Compound	Space group	System	Theory	Remark	Smallest-magnitude principal value of the ⁹¹Zr hyperfine tensor [MHz]	⁹¹Zr hyperfine interaction tensor eigenvalue of second-largest magnitude [MHz]	Zirconium-91 principal hyperfine coupling (largest in magnitude) [MHz]
monoclinic ZrO2	P2_1/c, no. 14	point defect Se_O, charge -1, spin 1/2, on the O site with 3 Zr at a mean 2.09 Å, about C1 symmetry, nucleus: Zr with 7 O at 2.06 to 2.29 Å, 3.13 Å from the atom with the most spin	HSE06	hardly checked against measurements for such a metal; much of the isotropic part may be the PAW potential's error; the isotropic part is numerically unsure by about 3 MHz; the orbital term is left out, and may be large; the isotropic part lacks core polarization	20.3	36.0	43.5